First-principles data

We ran MACE-MPA-0 (machine-learned potential) on SnPbGe2Se4 (P4/mmm) (remark: doubtful: the cell and its end members may not have kept one structure) and found that its energy of mixing ΔE_mix (reference states: SnPb3Se4 and SnGe3Se4, both in space group Pm-3m) is 40.34 meV per atom.